wolframite-type MgWO4 (P2/c)
functional: HSE06
static relative permittivity: 13.5
lab value: static permittivity 18 (298 K, eps11 component, 5-500 kHz)

CaTb2S4 (I-42d)
functional: r2SCAN
ρ: 5.46 g/cc
E_compound − E_competing phases: 25 meV atom⁻¹

Li4NiSi2O7 (Cc)
functional: r²SCAN+U
average volume per atom: 10.0 Å3/atom

Ti2Se (Pnnm)
functional: r²SCAN+rVV10
E_f: -0.96 eV atom⁻¹

(110) Sc3MgRu4 surface (Im-3m)
functional: r2SCAN
specific surface energy: 1.92 J/m²

dimagnesium tricarbide (Mg2C3) (C2/m)
functional: r2SCAN
r2SCAN Boltzmann-transport lattice thermal conductivity κl along the best-conducting direction at 300 K: 17.61 W m⁻¹ K⁻¹

Zn2GeSe4 (I-4)
functional: r2SCAN
magnetic moment: 0.00 μB/atom

Cr2WO6 (Pbcn)
functional: r²SCAN+U+rVV10
integrated molar absorption coefficient of the strongest IR line: 1485 km/mol per formula unit
total integrated infrared absorption intensity per unit volume: 109.77 km/mol per Å³
ratio of strongest-line to total infrared intensity (I_max/I_tot): 15 %
maximum zone-center phonon frequency without the nonanalytic correction: 872 cm-1